First-principles data

According to HSE06, Zr4N in No. 65 has a mean density of states in a window of roughly ±0.2 eV centred on E_F of 0.336 states/eV per atom. According to r2SCAN, GaSr2SbO6 in No. 87 has a ΔH_f of -2.47 eV atom⁻¹. At the PET-OMAD-S (machine-learned potential) level, ZnMg3O4 in No. 187 (ε_[11-20] = +2%, uniaxial) shows a mean atomic volume of 11.2 Å³/atom. According to r2SCAN, BeCdZnMgSe4 in No. 82 has a lowest zone-center optical phonon frequency (negative if imaginary) of 66.22 1/cm.